Calculated properties

1. wurtzite GaN (P63mc), B on Ga's site next to Fe on Ga's site, charge 0, spin 5/2, about C1 symmetry, nucleus: Fe with 4 N at 1.95 to 2.02 Å, part of the defect and with the most spin: HSE06 hybrid DFT (remark: transition-metal guests' couplings missed their lab check; the orbital term is left out, and may be large) principal ⁵⁷Fe hyperfine value (smallest in size) -15.1 MHz, principal ⁵⁷Fe hyperfine value (middle in size) -15.2 MHz, principal ⁵⁷Fe hyperfine value (largest in size) -15.7 MHz, core-polarization part of the isotropic ⁵⁷Fe hyperfine coupling -27.4 MHz